Simulation summary

| Formula | System | Functional | Remark | Result |
|---|---|---|---|---|
| m-HfO2(-111) with surface hydroxyls present as bridging OH (2.3 nm⁻²) and terminal OH (2.3 nm⁻²) | reaction MoO2Cl2 → MoO2Cl* + Cl* at a full inhibitor layer of butanethiol (bound by BuSH + OH* → C4H9S* + H2O; 3.8 per nm²), 1.31 nm² supercell, gas pressure 10 Pa | transition-state theory on optB88-vdW//r²SCAN+rVV10 | not checked against measurements; from a constrained structure, not a true saddle; in the adsorbed product the ligand only bridges to the surface; the product can fall back, so it assumes a further step that takes 1 s; the top may be a constrained point on the way into the layer; the top of the way in, as none of the reaction's own was located; with estimated vibrations | log10 of the site-normalized net reaction rate in s⁻¹ at 250 °C, with competing channels neglected -2.6; log10 of the site-normalized net reaction rate in s⁻¹ at 400 °C, with competing channels neglected -5.0; log10 of the site-normalized net reaction rate in s⁻¹ at 550 °C, with competing channels neglected -6.4 |
| Cu(111) (clean surface) | reaction Rh(acac)3 → C15H20O6Rh* + H* (by C-H scission; Rh(acac)3 = tris(acetylacetonato)rhodium), 1.48 nm² of surface per supercell | r²SCAN+rVV10 | this method missed its lab check on barriers; a lower, reacted state exists | activation barrier from the adsorbed state 0.63 eV |